{"formula": "SeO2", "sg": "P42/mbc", "xc": "DFT (r2SCAN)", "modulus of elasticity in shear [GPa]": 13, "Young's modulus of elasticity [GPa]": 33}